Calculated properties

Ba3Sn2O7 (I4/mmm)
functional: DFT-HSE06
calculated least direct gap: 3.87 eV
calculated band gap with spin-orbit coupling: 3.54 eV

Gd2HfO5 (Cmcm)
functional: DFT-HSE06
calculated least direct gap: 5.60 eV
density: 7.42 g/cm³
energy above competing phases: 34 meV/atom

Mg2HgCdSe4 (I-42m)
functional: DFT-HSE06
calculated least direct gap: 1.98 eV
calculated band gap with spin-orbit coupling: 1.85 eV

Cd4BeTe5 (I-4)
functional: DFT-HSE06
calculated least direct gap: 1.95 eV

CdGe2O5 (P-1)
functional: DFT-HSE06
calculated least direct gap: 3.76 eV
calculated band gap with spin-orbit coupling: 3.60 eV
density: 6.19 g/cm³
energy above competing phases: 12 meV/atom

La2Si3O9 (P-1)
functional: DFT-HSE06
calculated least direct gap: 6.18 eV

CaGd2BeO5 (Pna21)
functional: DFT-HSE06
calculated least direct gap: 5.76 eV

Na2Ti3O7 (P21/m)
functional: DFT-HSE06
calculated least direct gap: 4.86 eV
observed: optical gap = 3.7 eV (pristine, undoped, UV-vis diffuse reflectance)